K4PtAu2 (I-42d) by r²SCAN => volume 32.8 Å³ per atom
AgHg₄O₄F (C2/c) by r2SCAN+rVV10 => volume 15.7 Å³ per atom